At the level of a mean-field microkinetic model on RPBE//rev-vdW-DF2 (worse than guessing on published processes), thermal ALD of Mo on Mo(110) from Mo(acac)3, then HCOOH (doses: 10 Pa for 2 s then 100 Pa for 10 s, with 5 s purges, acac: acetylacetonate) (remark: this model missed its lab check; the precursor already loosens a ligand as it lands; the model has no sink for the precursor's carbon, so any that stays limits growth; saturation is unsure, as dense layers rebuild the surface; no growth of Mo, with solid Mo4O11 favoured; that may be false, as this functional puts deposition too far uphill) shows a net growth per cycle (GPC) of Mo at 200 °C of 0.0056 atoms/nm².